First-principles data

Q: What does PBEsol give for Si: silicon with 1 Au, 2 C and 2 H added, and 2 Si removed, structure a54419?
A: The total energy change from the initial state is -3.83 eV.